rearranged form of amorphous Si3N4 with NH2 and NH, one impact of a neutral 50 eV Ar atom, incident at 75° from the normal, on a line that passes 0.93 Å from H 0.8 Å below the top and 1.55 Å from N 1.4 Å below the top, slab at 0 K, depths below the host's highest atom, negative above it | r2SCAN molecular dynamics (remark: one trajectory, not a mean; a learned potential made the glass) | gain in potential energy (at 22.6 fs) 6.96 eV | gain in potential energy (at 27.2 fs) 5.74 eV | gain in potential energy (at 54.4 fs) 4.35 eV | gain in potential energy (at 81.6 fs) 3.81 eV | gain in potential energy (at 108.7 fs) 4.37 eV | gain in potential energy (at 135.8 fs) 3.88 eV
Si0.5Ge0.5(100)-2×1 passivated with one chlorine atom per dimer atom, one impact of a neutral 50 eV Ar atom, impact at θ_i = 75°, aimed 1.96 Å off Cl lying 2.0 Å above the top and 1.78 Å off Cl lying 1.9 Å above the top, slab held at 0 K, depths counted downward from the highest host atom, negative above it | r2SCAN molecular dynamics (remark: one trajectory, not a mean) | gain in potential energy (at 25.9 fs) 0.05 eV | gain in potential energy (at 30.1 fs) 0.46 eV | gain in potential energy (at 39.4 fs) 2.86 eV | gain in potential energy (at 51.4 fs) 1.22 eV | gain in potential energy (at 81.6 fs) 1.05 eV | gain in potential energy (at 112 fs) 1.85 eV